At the r²SCAN level, a Si_Al substitutional defect at the Σ7 (321)[-111] symmetric tilt GB in RuAl (CsCl type) (solute at the Al site with the most free volume, 1 atom per 1.00 nm²) (remark: not checked against measurements) shows an energy of the segregated solute minus that of the solute on a substitutional site in bulk RuAl of 0.35 eV.